First-principles data

TM predicts that Y4Sc3InN8 (R3m) has a calculated widest gap near the Fermi level of 0.386 eV and a calculated gap between filled and empty levels of 0.386 eV.
HSEsol predicts that a TiGa2(001) slab (I4_1/amd) (12.1 Å film) has a density of states within about 0.2 eV of the Fermi level of 0.290 states/eV per atom.
MS-B86bl predicts that a neutral tungsten vacancy defect (Vac(W)) (next to 2 Mo, 4 Ta and 2 W) in Ta2W3Mo2 (C2/m) (28-atom cell, from the pure elements) (remark: doubtful: it includes the strain energy of another functional's geometry) has a formation energy of 3.83 eV.
HSE06 gives Sc2In3Ga3N8 (Cm) a lattice constant a of 12.31 Å, a lattice constant b of 3.394 Å and a lattice constant c of 11.83 Å.
HSE06 gives VAu8 (I4/mmm) (remark: not the ground state) a net magnetic moment of 0.34 μB per atom.
LDA gives AuAg2In4 (P-1) a density of states within about 0.4 eV of the Fermi level of 0.391 states/eV per atom.
GGA-PBEsol gives a neutral iridium vacancy defect (Vac(Ir)) in LaIrAl (Pnma) (24-atom cell, from the pure elements) a formation energy of 2.07 eV.
r²SCAN gives a substitutional phosphorus impurity at the sulfur site (P(S)) (site 5 of 5) in HgZn5S5Se (P3m1) (1 in 20) a lattice constant a of 3.879 Å, a lattice constant c of 19.41 Å, a mean distance from the doped site to its 4 nearest neighbours of 2.310 Å and a change in volume per atom of 0.012 %.